First-principles data

Calculations on hexagonal boron nitride (P6_3/mmc) (layered hexagonal, tensile strain along [0001], remaining stress components relaxed to zero) with r2SCAN+rVV10 yield a gap between the layers (at 0% tensile strain) of 3.263 Å, a gap between the layers (at 1% tensile strain) of 3.296 Å, a gap between the layers (at 2.5% tensile strain) of 3.345 Å, a gap between the layers (at 5% tensile strain) of 3.426 Å, a gap between the layers (at 7.5% tensile strain) of 3.508 Å and a gap between the layers (at 10% tensile strain) of 3.589 Å. Calculations on SnS2 (P-3m1) (1T polytype, in shear on (0001) along [2-1-10], other stresses relaxed) with r2SCAN+rVV10 (remark: the indices depend on the axes' setting, which may be turned 180° about c from the usual one) yield a gap between the layers (at 0% shear strain) of 3.029 Å, a gap between the layers (at 1.4% shear strain) of 3.031 Å, a gap between the layers (at 3.5% shear strain) of 3.045 Å, a gap between the layers (at 5.2% shear strain) of 3.063 Å, a gap between the layers (at 6.1% shear strain) of 3.074 Å and a gap between the layers (at 7% shear strain) of 3.086 Å.